First-principles data

Compound	Symmetry	System	Functional	Remark	Result
reaction of gaseous Ni(PF$_3$)$_4$ with 1/2 equivalents of gaseous [AlI$_3$]2 and 3/2 equivalents of gaseous H$_2$ to give solid NiAl, 4 PF$_3$(g) and 3 HI(g)	-	-	rev-vdW-DF2	this method missed its lab check, putting depositions too far uphill	reaction free energy at 200 °C with each gas at 1 bar 0.43 eV; reaction free energy at 300 °C with each gas at 1 bar -0.20 eV; reaction free energy at 400 °C with each gas at 1 bar -0.82 eV
GaN(10-10) + 18.3 H/nm² (adsorbed on the bare surface)	-	A = 0.99 nm² per surface cell	r2SCAN+rVV10	a rebuilt layer, which a real surface needn't reach	initial mean Bader charge on lifted surface Ga with 4 bonds to added H 1.68 e; mean net Bader charge after modification, lifted surface Ga atoms bonded to 4 added H atoms 1.10 e
atomic Cl adsorbed on Co/Si-terminated CoSi(100) precovered with 3.4 N(CH3)2 per nm²	-	1.17 nm² cell	RPBE//rev-vdW-DF2	the same calculation in rev-vdW-DF2 missed its lab check on clean surfaces	E$_{ads}$ (negative if bound) -2.84 eV; adsorption energy relative to that on the clean surface (positive = destabilized) 0.17 eV
solid CuCl	F-43m	etch reaction CuCl(s) + 2 NMe3(g) → CuCl(NMe3)2(g)	RPBE//r2SCAN+rVV10	only r2SCAN+rVV10 has a lab check's verdict	overall reaction energy per removed atom 0.00 eV
amorphous oxide of Ga and Zn in the atomic ratio 1:5	-	O atom (neighbours Ga at 1.87 Å (which has 4 O), Zn at 1.89 Å (3 O), Zn at 1.99 Å (4 O), Zn at 2.37 Å (4 O); 2.66 Å from the defect) at an O vacancy (charge +2; the missing O was bonded to 1 Ga and 2 Zn; nearest metals Zn at 2.2 Å, Zn at 2.3 Å, Ga at 2.7 Å, Ga at 3.1 Å and Zn at 3.3 Å), spectrum broadened by 1 eV, photon energies calibrated using the experimental ZnO peak	LAK with a full core hole on r2SCAN geometries	such values missed their lab check; a learned potential made the glass; includes a lasting rearrangement of the glass	E$_{onset}$ (O K-edge, σ = 0.25 Mb) 532.01 eV; center of gravity of the O K-edge absorption from 528 to 548 eV 538.79 eV; oxygen K-edge absorption peak energy (1st of 2 peaks) 534.5 eV; energy position of oxygen K-edge XANES peak 2 of 2 542.5 eV
CoCl adsorbed on Al/Co-terminated CoAl(110) precovered with 6.6 CH3 per nm²	-	0.91 nm² cell	r2SCAN+rVV10//rev-vdW-DF2	the same calculation in rev-vdW-DF2 missed its lab check on clean surfaces; the slab's lower magnetic state isn't used	formation energy w.r.t. Co(s) + HCl(g) + H$_2$(g) 0.17 eV
Li/P co-substituted wurtzite AlN with cation-site fractions of 8.33% Li and 8.33% P	-	σ = 0, Al$_{40}$Li$_4$P$_4$N$_{48}$ SQS (one configuration), homogeneous P reversal, wurtzite → h-BN-like → inverted wurtzite	r2SCAN+rVV10	-	mean anion travel with respect to the cation sublattice 1.147 angstrom; average dynamical charge per anion along the switching path -3.02 e
splitting of chemisorbed MoO$_2$Br$_2$ into adsorbed MoO$_2$Br and a bromine adatom on Si-terminated Mo$_5$Si$_3$(110)	-	-	r2SCAN+rVV10//rev-vdW-DF2	this method puts whole depositions too far uphill	reaction energy relative to isolated adsorbed species, without coadsorbate interactions -0.75 eV
gaseous As(tBu)	-	name: (tert-butyl)arsenic	binary-encounter-Bethe (BEB) theory on G0W0 levels//ωB97X-D3(BJ)	not checked against measurements	electron energy E$_{max}$ at peak ionization cross section 66 eV
bare iridium (111) substrate	-	band of the rock of CH3 bonded to Si (the 3rd highest in wavenumber of 3 such; one mode per cell) at the reacting site before the step Cl* + SiMe3* → SiMe3Cl (earlier: SiMe3Cl dissociates at its bond to Cl), A$_{cell}$ = 1.0 nm²	DFT (PBEsol)	such values missed their lab check in r2SCAN+rVV10	band position (harmonic approximation) 631 cm^-1
SiO$_2$ on (1-100) 4H-SiC	-	Si atom (bonded to 3 O at 1.65 to 1.72 Å; 1.5 Å from the defect's centre; 5.5 Å into the amorphous SiO2 from the interface) at an O vacancy (charge 0; 4.6 Å into the amorphous SiO2 from the interface) in a stack	PBEsol ΔSCF on HSE06 geometries	atoms' shifts narrowly missed their lab check; one small model of the interface; the frozen core made Si's shifts 12% too large in test molecules	Si 2p CLS vs. the same atom with the defect absent -0.94 eV; initial-state component of the Si 2p CLS vs. the same atom in the defect-free cell -0.05 eV; contribution of final-state screening to the silicon 2p XPS shift compared with the same atom without the defect -0.89 eV
4H-SiC	P6$_3$mc, no. 186	chlorine-gallium pair (Cl$_{C}$–Ga$_{Si}$), 4H polytype, charge -1, spin 1/2, on the hexagonal site of C and the hexagonal site of Si, about C1 symmetry, nucleus: Si with 4 C at 1.89 Å and 1 Si at 2.63 Å, 2.63 Å from the atom with the most spin	PBEsol on HSE06 geometries	-	∫(ρ↑ − ρ↓) dV over the atom's Voronoi cell 0.052 electrons
HfSiO$_4$	I4$_1$/amd, no. 141	molybdenum in an interstitial position, in the lowest-energy configuration along its migration path	DFT (PBEsol)	the supercell may bias an open shell's anisotropy; not checked against measurements	P$_{min}$ (q = +2, E$_F$ at VBM), lowest principal value of the elastic dipole tensor P$_{ij}$ (P > 0 for expansion) 11.7 eV; middle of the three eigenvalues of the elastic dipole P, charge state q = +2, Fermi level pinned at the VBM, P > 0 for expansion 11.7 eV; most positive principal value of the elastic dipole tensor for charge state +2, Fermi level pinned at the VBM (positive for an expansive defect) 24.3 eV
amorphous phase of In-Ga-Zn-O with 2:1:2 cation stoichiometry	-	In atom (bonded to 6 O at 2.15 to 2.41 Å), quenched structure 7, no defects	HSE06 on r2SCAN geometries	such values missed their lab check, which had only other elements; a learned potential made the glass; the sign means little, as η is near 1	quadrupole coupling constant C_Q of ¹¹⁵In 158 MHz
(01-12)-oriented InF$_3$ surface	-	ligand transfer F* + Ga(NMe2)3 → NMe2* + GaF(NMe2)2, which hands NMe2 to a top In atom (originally bonded to 6 F), A = 1.17 nm² per surface cell	RPBE//r2SCAN+rVV10	not checked against measurements	adsorption energy of the unreacted molecule (negative = exothermic) -1.01 eV; reaction energy from the separated reactants to the adsorbed products, before desorption -0.37 eV; overall reaction energy for the lowest-energy surface structure found, separated reactants to separated products -0.10 eV
first-order saddle point along the gas-phase abstraction path from Ga(C$_2$H$_5$)$_3$ + NH$_2$ to Ga(C$_2$H$_4$)(C$_2$H$_5$)$_2$ + NH$_3$	-	doublet reaction channel	ωB97X-D3(BJ)	-	distance between the C and H atoms of the bond being broken 1.31 angstrom; C-H Mayer bond order (breaking bond) 0.62; d(N–H) of the forming bond 1.44 angstrom; Mayer's bond order for the nascent nitrogen-hydrogen bond 0.31
amorphous oxide of Ga and Zn in the atomic ratio 2:1	-	O atom (bonded to 2 Ga and 1 Zn; 3.89 Å from the defect) at interstitial H (charge +1; as a hydroxyl; nearest metals Ga at 2.3 Å, Ga at 2.6 Å, Ga at 2.7 Å, Ga at 3.1 Å and Ga at 3.3 Å)	r2SCAN meta-GGA	not checked against measurements; a learned potential made the glass; includes a lasting rearrangement of the glass; without the cell's charged background, about 0.2 eV higher per unit of positive charge; with the core hole its sign may differ	initial-state chemical shift of the O 1s binding energy from its mean in the defect-free film -0.27 eV; initial-state chemical shift of the O 1s XPS binding energy from the same atom's defect-free value 0.17 eV
low quartz (SiO$_2$)	-	aluminum-tin pair (Al$_{Si}$–Sn$_{Si}$), charge +1, spin 1, about C1 symmetry, nucleus: Si with 4 O at 1.59 to 1.68 Å, 4.39 Å from the atom with the most spin	PBEsol on HSE06 geometries	HSE06, which gave the structure, may spread the hole too far	∫(ρ↑ − ρ↓) dV over the atom's Voronoi cell -0.008 electrons
w-AlN	-	osmium atom occupying an aluminum lattice site, net magnetization 1 μB (q = +2), 0 μB (q = +1)	DD-r2SCAN	-	ΔQ in the one-dimensional configuration coordinate diagram (+2/+1) 1.49 amu^½ Å; largest shift in atomic position between the relaxed +2 and +1 charge states 0.09 angstrom
AlP (F-43m) with 6.25% of the P atoms replaced by C (1.5×10²¹ cm⁻³)	-	periodic dopants in charge state q = 0, undoped lattice parameters from r2SCAN, w/o SOC	TASK on r2SCAN geometries	not checked against measurements	E$_V$ − E$_F$ 0.200 eV; ε$_c$ − ε$_F$ 2.665 eV
single Co adatom at an A step (with a square microfacet) of Ag(111)	-	-	transition-state theory on r2SCAN+rVV10	this method missed its lab check on barriers	hop-over (roll-over) step-descent rate per path at 25 °C 1600 s⁻¹; hop-over (roll-over) step-descent rate per path at 100 °C 110000 s⁻¹; hop-over (roll-over) step-descent rate per path at 250 °C 1.4e+07 s⁻¹; hop-over (roll-over) step-descent rate per path at 400 °C 2.1e+08 s⁻¹
amorphous phase of In-Ga-Zn-O with 3:2:1 cation stoichiometry	-	O atom (bonded to 1 In and 2 Ga; 2.65 Å from the defect) at interstitial H (charge -1; as a hydroxyl; nearest metals Ga at 2.3 Å, Ga at 2.5 Å, In at 2.6 Å, In at 3.1 Å and In at 3.2 Å)	HSE06 on r2SCAN geometries	such values missed their lab check; a learned potential made the glass; metals trap two of the electrons, and in HSE06 such forms are almost never as stable as charge +1; includes a lasting rearrangement of the glass	¹⁷O quadrupolar coupling constant C_Q 5.49 MHz
surface reaction AlH(CH$_3$)* → Al(CH$_3$)* + H* on aluminum-terminated D023-ZrAl$_3$(110)	-	-	RPBE//rev-vdW-DF2	this method puts whole depositions too far uphill	reaction energy relative to isolated adsorbed species, without coadsorbate interactions 0.04 eV
the transition state of the gas-phase oxidative addition Rh(hfac)(CO) + CH3CH2I → Rh(C2H5)(hfac)I(CO)	-	singlet path; hfac: hexafluoroacetylacetonate	ωB97X-D3(BJ)	-	unsigned imaginary frequency ν$_i$ 295 cm^-1; Hirshfeld charge of the first reactant fragment -0.11 e